Simulation summary

compound; system; functional; remark; activation energy from the adsorbed reactant [eV]
CCC(C)CCHCO* → CHCC(C)CC* + CO* on Ru(10-11); -; r2SCAN+rVV10//rev-vdW-DF2; the same calculation in rev-vdW-DF2 missed its lab check; 0.76
the reaction Mo((CH3)3CN)2(N(CH3)2)2* → Mo(CH3C(CH2)(CH3)N)((CH3)3CN)(N(CH3)2)2* + H* on Mo(110) precovered with 9.1 NH per nm²; 1.75 nm² cell; optB88-vdW//rev-vdW-DF2; "the same calculation in rev-vdW-DF2 missed its lab check on clean surfaces' barriers; it may split as it lands; the layer rearranges into a higher form than its reference, and a lower one may exist; getting through the layer probably has a higher barrier"; 0.80